| Compound | Symmetry | Case | Theory | Remark | D(E) averaged from about 0.2 eV below to about 0.2 eV above E$_{F}$ [states/eV per atom] |
|---|---|---|---|---|---|
| orthorhombic Ti$_{2}$O | Pnnm, orthorhombic | in the unit cell of Zr$_{2}$O | optB86b-vdW | - | 0.664 |
| orthorhombic CuPt$_{5}$ | Cmmm, orthorhombic | - | HISS+SOC | - | 0.552 |
| orthorhombic TcBaN$_{3}$ | Cmcm, orthorhombic | - | r²SCAN | doubtful: the average over energy may be far from the value at the Fermi level itself, and can even change the other way | 0.341 |
| orthorhombic AlIn$_{2}$As$_{2}$N | Imm2, orthorhombic | - | rVV10 | - | 0.126 |